First-principles data

| Formula | Space group | Case | Theory | Remark | Result |
|---|---|---|---|---|---|
| Ca4HgPb2 | R-3m | - | r2SCAN | - | elastic stiffness constant C44 24.78 GPa; Poisson's ratio (Hill) 0.212; polycrystalline longitudinal sound velocity 3.422 km s⁻¹; polycrystalline shear wave velocity 2.068 km s⁻¹; θD from the mean sound velocity 214.2 K |
| GaTi2Zn | P4/mmm | (001) biaxial strain, ε∥ = +3.6%, ε⊥ = 0 | PBEsol | - | calculated energy gap 0.00 eV |
| Na2NbVS4 | P-6m2 | - | SevenNet-l3i5 (machine-learned potential) | without LO-TO splitting | highest Γ-point phonon frequency 374 cm⁻¹ |
| BaGaSiF | P4/nmm | - | PBEsol | - | calculated energy gap 0.00 eV |
| AtCl2I | P-1 | pressurized to 1.5 GPa | HSE06+D3 | - | cell volume per atom 32.9 Å3/atom |
| NbSe4Te2V2 | P3m1 | fixed NbMo2Se4Te2 cell | TM | - | magnetic moment 0.12 μB per atom |
| HgPb4S3Se2 | I4/mmm | - | WC | doubtful: it includes the strain energy of another functional's geometry | heat of formation -0.51 eV/atom |
| Co2Fe2Mn3 | Fmmm | pressurized to 6 GPa | PBEsol | - | cell volume per atom 10.4 Å3/atom |
| Al4LuPd5 | P4/mmm | - | PET-OMat-S (machine-learned potential) | - | Voigt–Reuss–Hill shear modulus 45.11 GPa; VRH Young's modulus 121.5 GPa; elastic stiffness constant C11 160.9 GPa; elastic stiffness constant C12 115.7 GPa; elastic stiffness constant C13 111.5 GPa; elastic stiffness constant C33 193.4 GPa |
| Mn3Sn | Fm-3m | - | AM05 | not the ground state; doubtful: it includes the strain energy of another functional's geometry | heat of formation 0.42 eV/atom |
| In3GaAl3P7 | R3m | - | PET-OMAD-S+D3(BJ) (machine-learned potential) | - | elastic stiffness constant C44 30.34 GPa; Poisson's ratio (Hill) 0.303; Vickers hardness predicted by an empirical model 5.348 GPa; polycrystalline longitudinal sound velocity 5.698 km s⁻¹; polycrystalline shear wave velocity 3.027 km s⁻¹; θD from the mean sound velocity 360.2 K |
| L12 AgCu3 | Pm-3m | - | SCAN | - | electronic density of states near the Fermi level (within about 0.2 eV) 0.326 states/eV per atom; ⟨vF⟩ 9.261 10⁵ m/s |
| C4H5N3O2 | P1 | pressurized to 2 GPa | r2SCAN+D3(BJ) | - | maximum first-shell N–neighbour separation r_max 1.452 angstrom; ΔV/V0 -9.462 % |
| BrCe2ClSe2 | P-4m2 | - | PBEsol+SOC | - | magnetic moment 0.30 μB per atom |
| Cd2NiPd5 | I4/mmm | - | r2SCAN | - | magnetic moment 0.18 μB per atom |
| SSbTe3Y4 | Cm | - | r2SCAN | - | heat of formation -1.76 eV/atom |
| Mn2Pb3Sn | Fmm2 | +2.4% biaxial strain parallel to (001) | PBEsol | doubtful | strain energy Es 8.886 meV/atom |
| Te10Ti4Zr | P-3m1 | - | r2SCAN+D3(BJ) | - | cell volume per atom 27.7 Å3/atom |
| Ag2CoIn2Pd | P3m1 | - | MS-PBEl | - | magnetic moment 0.31 μB per atom |
| orthorhombic Re2U | - | - | r2SCAN | - | heat of formation 0.00 eV/atom |
| CrCo2Ni9 | P4/mmm | - | LDA | - | elastic stiffness constant C13 205.9 GPa; elastic stiffness constant C33 351.0 GPa; elastic stiffness constant C44 162.1 GPa; maximum site-projected spin moment 1.665 μB; MAE (positive for easy axis) 0.004 meV/atom; magnetocrystalline anisotropy energy density (positive for an easy axis) 0.056 MJ/m³ |
| MoRuCoAl | Pmmm | - | HSEsol | without LO-TO splitting | highest Γ-point phonon frequency 364 cm⁻¹ |
| Cd4PbTe5 | Imm2 | - | HSE06 | - | cell volume per atom 37.6 Å3/atom |
| BaPb5 | P6/mmm | on the lattice of BaSn5 | r2SCAN | - | average nearest-neighbor distance ⟨dNN⟩ 3.263 angstrom; average first-shell bond length around the Pb site 3.309 angstrom |